Computed values

NH3* dissociation to NH2* + H* on NH/Ir(111) with 5.8 NH species/nm², periodic surface cell of 1.03 square nanometres by rev-vdW-DF2 (remark: this method missed its lab check on clean surfaces' barriers) -> activation barrier relative to the adsorbed reactant 1.05 eV, reverse activation barrier from the separately adsorbed products 0.72 eV, TS energy vs. gas-phase reactant 0.39 eV, transition-state destabilization relative to the clean surface, both energies referenced to the gas (positive = less stable) 0.38 eV
dissociation of adsorbed HfHCl into adsorbed HfCl and H on the Hf/N-terminated HfN(100) surface by harmonic transition-state theory on r2SCAN+rVV10//rev-vdW-DF2 (remark: the same calculation in rev-vdW-DF2 missed its lab check on barriers; the program warned about an electronic state) -> log10 of the reverse rate constant in s⁻¹ at 300 °C, per site at unit coverages 8.9
indium gallium oxide (amorphous, 1 In per 2 Ga), O atom (bonded to 2 In and 1 Ga; 1.99 Å from the defect) at an O vacancy (charge +2; the missing O was bonded to 4 In; nearest metals In at 2.0 Å, In at 2.2 Å, In at 2.5 Å, Ga at 3.2 Å and In at 3.5 Å) by LAK on r2SCAN geometries (remark: such values missed their lab check; a learned potential made the glass; includes a lasting rearrangement of the glass) -> ¹⁷O quadrupole coupling C_Q (eQV_zz/h) 4.34 MHz
bare Ru(0001), dicarbonyl(cyclopentadienyl)(ethyl)ruthenium adsorbed on a full inhibitor layer of bis(dimethylamino)dimethylsilane (bound by SiMe2(NMe2)2 → SiC6H17N2* + ½ H2; 1.9 per nm²), less one molecule per cell,, 1.57 nm² cell by r2SCAN+rVV10 (remark: not checked against measurements) -> E_ads of the molecule (negative = bound) -2.52 eV
bilayer of WSSe (S-W-Se from the bottom) in AbA BaB stacking, stacking listed bottom to top, anions in uppercase by optB86b-vdW (remark: not checked against measurements; sensitive to the choice of valence shells) -> interlayer separation measured between the facing planes of atoms 3.133 Å
gaseous SiCpMe3, name: (cyclopentadienyl)trimethylsilane by ωB97M-V without VV10//ωB97X-D3(BJ) (remark: not checked against measurements) -> mean static electronic polarisability 17.7 Å^3
barium-doped ZrO2 in the polar Pca2_1 phase, Ba on 3.12% of cation sites with compensating V_O on 1.56% of O sites, (111) film, 0% biaxial strain, one Zr31BaO63 SQS, lowest-barrier unconstrained switching path found, 32 f.u. by DFT-r2SCAN (remark: not checked against measurements) -> activation barrier for ferroelectric switching 46.4 meV per formula unit
zinc-blende SiGe [F-43m], interstitial H next to interstitial O, an ordered alloy, in its lowest form at each charge by DD-r2SCAN (remark: not checked against measurements) -> lowest of the three principal elastic dipole components, charge +1, Fermi level pinned to the VBM (positive = lattice dilation) 3.9 eV, intermediate principal value of the elastic dipole tensor (positive = expansive) for charge state +1, Fermi level at the VBM 4.9 eV, highest elastic dipole principal value for the defect with charge +1, Fermi level at the top of the valence band (expansion positive) 18.0 eV
anatase TiO2 [I41/amd], interstitial F by r2SCAN with HSE06 band edges (remark: a lower state may be missing; a charge may not be stable; the carriers may be the host's own) -> upper limit of the stable charge-state range 3 e
CH3N(CH2)CH2C(CH2)O(a) → CH2C(CH2)O(a) + CH3NCH2(a) on the copper (111) surface by rev-vdW-DF2 (remark: not checked against measurements) -> reaction energy with each species adsorbed separately 0.05 eV
gas-phase reaction SiH2(OH)⁻ → SiH(OH) + H⁻ by ωB97M-V//ωB97X-D3(BJ) (remark: not checked against measurements) -> ΔE of dissociation at 0 K 2.71 eV
fluorine at the coincidence-lattice interface of rhodium (111) with the nitrogen-terminated (0001) face of WC-type TaN, areal solute density 1/1.00 nm⁻², commensurate 16:13 surface cells, θ = 13.9°, ε(TaN) = 1.5%, 1.5% by DFT-PBEsol (remark: not checked against measurements; an idealized interface, with no sites tried inside the TaN) -> solute segregation energy to the lowest-energy site from a substitutional site in bulk Rh (negative if bound) -1.83 eV
polar orthorhombic (Pca21) Hf0.5Zr0.5O2 with Ge on 3.12% of the cation sites and uncompensated vacancies on 3.12% of the O sites, stress-free, one quasi-random Zr16Hf15GeO62 cell, uniform polarization reversal through the tetragonal structure by DFT-PBEsol (remark: the same calculation in r2SCAN+rVV10 missed its lab check; real films switch at far lower fields) -> intrinsic coercive field from max. dE/dP along the path, forward switching 12.5 MV/cm, intrinsic switching field from the maximum slope of the energy path, backward 7.0 MV/cm
midpoint of the γ-line for 1/6[11-2] slip on (111) in a disordered fcc Ir0.5Rh0.5 solid solution, solute atoms not allowed to segregate by RPBE on r2SCAN geometries (remark: not checked against measurements) -> generalised stacking fault energy 533 mJ/m²
amorphous Al2O3 surface with an OH density of 7.2 nm⁻², reaction O-H* + GaMe3 → O-GaMe2* + CH4 (GaMe3 = trimethylgallium) at a full inhibitor layer of aniline (bound by aniline + OH* → C6H6N* + H2O; 4.5 per nm²), less one molecule per cell,, 1.11 nm² supercell, gas pressure 10 Pa by transition-state theory on rev-vdW-DF2//r2SCAN+rVV10 (remark: not checked against measurements; one patch of a glass that a learned potential made; the slab has a lower form; with estimated vibrations) -> Ea,des of the gaseous product at 250 °C (Arrhenius) 0.06 eV, log10 k in s⁻¹ for the product desorption step at 250 °C 11.9
gas-phase dissociative ionization e⁻ + IrCp(CO)(NH3) → Ir(CO)(NH3)⁺ + Cp + 2 e⁻ by r2SCAN-D4//ωB97X-D3(BJ) (remark: not checked against measurements) -> 0 K thermochemical limit for the reaction 10.45 eV
AlN(10-10), with one NH2 on each top Al and one H on each top N, band of the C-C stretch of CH3 bonded to C (mixed with the rock of CH3 bonded to C; one mode per cell) at the reacting site after the step N-H* + Hf(NEtMe)4 → N-Hf(NEtMe)3* + HNEtMe, 0.9 nm² cell by DFT-PBEsol (remark: the product may have lower forms) -> average length of the bonds undergoing the stretching vibration 1.527 Å
W-doped β-Ga2O3 (C2/m, 8.33% of Ga sites substituted, 3.2×10²¹ cm⁻³), periodic neutral impurity centers of C1h symmetry, 6 O in the first coordination shell, pristine r2SCAN lattice vectors, non-SOC calculation by DFT-r2SCAN (remark: the same calculation in HSE06 missed its lab check; dopant states pin the Fermi level, so the carrier count is an estimate) -> height of the Fermi level above the valence band top 3.621 eV, upward shift of the absorption onset energy 0.638 eV
gas-phase reaction BPh3 → BPh2 + Ph by a collision-limit estimate on ωB97M-V//PBE0-D3(BJ) (remark: not checked against measurements) -> upper limit of log10 k∞ (k∞ in s⁻¹) at 200 °C -33.8, upper limit of log10 k∞ (k∞ in s⁻¹) at 300 °C -24.2, upper limit of log10 k∞ (k∞ in s⁻¹) at 400 °C -17.4
vitreous Hf2Si2O5N2, reaction Si-N + NH3 → Si-NH2 + H-N of one molecule with one Si-N bond, single representative site, d(Si–N) = 1.7 Å, attacked Si coordination: 2 O + 2 N, leaving N coordination: 3 Si, ∠Si–N–Si = 122° and 123° to the breaking bond by rev-vdW-DF2 on r2SCAN+rVV10 geometries (remark: not checked against measurements; a learned potential made the glass; other bonds change too; the search is unsure in glasses with a metal) -> energy of the pre-reaction complex relative to the gas-phase molecule and the bare glass -1.48 eV
gas-phase dissociation Si(NMe2)3(OEt) → Si(NMe2)3 + OEt by B2GP-PLYP-D3(BJ)//ωB97X-D3(BJ) (remark: not checked against measurements; a structure keeps a stray imaginary mode) -> dissociation energy at 0 K 5.17 eV
low-density amorphous InGaZnO4 (5.53 g/cm³), O atom (bonded to 2 Ga and 1 Zn; 3.93 Å from the defect) at interstitial H (charge -1; as a hydroxyl; nearest metals Ga at 2.4 Å, In at 2.6 Å, In at 2.8 Å, Ga at 2.8 Å and In at 2.8 Å) by DFT-r2SCAN (remark: not checked against measurements; a learned potential made the glass; the structure isn't a minimum in HSE06; metals trap two of the electrons, and in HSE06 such forms are almost never as stable as charge +1; includes a lasting rearrangement of the glass; without the cell's charged background, about 0.2 eV higher per unit of positive charge; with the core hole its sign may differ) -> initial-state O 1s core-level binding energy shift relative to the O average in the defect-free film -0.27 eV, initial-state O 1s core-level binding energy shift relative to the same atom in the defect-free structure -0.02 eV
wurtzite GaN with 16.7% Lu on the cation sublattice, (0001) thin film under 0% biaxial strain, one quasirandom Ga40Lu8N48 supercell, monodomain state by r2SCAN+rVV10 (remark: not checked against measurements) -> elastic modulus C11 303 GPa, elastic modulus C12 136 GPa, elastic modulus C13 116 GPa, elastic modulus C33 296 GPa, elastic modulus C44 81 GPa
gaseous MgI2, name: magnesium diiodide by r2SCAN-D4//ωB97X-D3(BJ) (remark: not checked against measurements) -> adiabatic ionization potential 9.42 eV, VEA 0.58 eV, adiabatic electron affinity (EA_a) 1.40 eV, anion vertical detachment energy 2.04 eV
Br/Al(111) with 14.5 Br atoms nm⁻² adsorbed on the originally clean surface, reaction 1/2 Br2(g) → Br(surface), in-plane supercell area: 0.83 nm2 by rev-vdW-DF2//r2SCAN+rVV10 (remark: r2SCAN+rVV10 missed its lab check; a rebuilt layer, which a real surface needn't reach) -> coverage-averaged reaction energy, 0 → this coverage -1.70 eV, interval-averaged reaction energy (coverage from 10.9/nm² to the current coverage) -1.45 eV
gas-phase reaction Sn(NEt2)4 + H2S → Sn(NEt2)3(SH) + HNEt2 by PBE0-D3(BJ) -> modulus of the imaginary harmonic frequency of the transition structure 725 cm^-1, d(S-H) of the breaking bond in the transition state 1.603 Å, d(Sn-N) of the breaking bond in the transition state 2.119 Å, N-H distance of the forming bond at the TS 1.332 Å, Sn-S distance of the forming bond at the TS 3.862 Å
Cl_Si substitutional defect at the (111) twin boundary in MnP-type NiSi, area per solute atom of 1.14 nm² by RPBE (remark: not checked against measurements; the cut leaves faces that lie above the crystal's plain ones) -> Rice-Wang change in work of separation per solute atom, solute at its most stable site on either fracture surface (negative if embrittling) -3.56 eV
intermediate in the gas-phase exchange of ligands between MoF5 and Al(CH3)2Cl to give MoClF4 and Al(CH3)2F, doublet, with both the old and the new bonds by ωB97X-V -> net charge of the first reactant fragment from Hirshfeld population analysis -0.02 e, sum of atomic spin populations over the first reactant 0.97
one K atom on free-standing graphene with a divacancy whose 4 rim atoms are replaced by N by HSE06+rVV10 on r2SCAN+rVV10 geometries (remark: not checked against measurements) -> penetration barrier through the sheet from the landing site 4.38 eV
extra H atom at an interstitial site near the amorphous HfO2/amorphous In3GaZn2O8 interface, amorphous HfO2 layer, 6.2 Å away from interface 2, bonded to 1 oxygen when the charge is +1 and to 3 hafnium when it is -1 by TASK (remark: one site in one model; one charge is only metastable; the H stays a proton, with its electrons on the stack's own atoms; a charge may be bound only by the small cell; the same calculation in HSE06 missed its lab check) -> (+1/0) charge transition level above the a-In3GaZn2O8 VBM 5.22 eV
SiClF3 adsorbed at the Ni-terminated (100) face of δ-Ni2Si, with axes b < a < c by rev-vdW-DF2 -> shortest adsorbate-to-substrate Cl–Ni bond distance 2.39 Å, longest fluorine-silicon bond length in the adsorbate 1.58 Å, r(Si–Cl) within the adsorbate 2.04 Å
InP (110) surface, bare before adsorption, with 10.9 × 10¹⁴ Cl atoms/cm² adsorbed, reaction Cl(g) → Cl(surface), in-plane supercell area: 1.47 nm2 by RPBE//r2SCAN+rVV10 (remark: r2SCAN+rVV10 missed its lab check on metals; a rebuilt layer, which a real surface needn't reach) -> coverage-averaged reaction energy, 0 → this coverage -2.58 eV